{"formula": "Sr2HfO4", "sg": "Cmce", "xc": "DD-r²SCANH with spin-orbit coupling", "calculated E_gap [eV]": 6.74}